[PBEsol] TiPd₂Sn, (110)-cut slab, around 9 angstroms thick, outermost palladium swapped out for iron (remark: doubtful): net magnetization = 0.21 μB per atom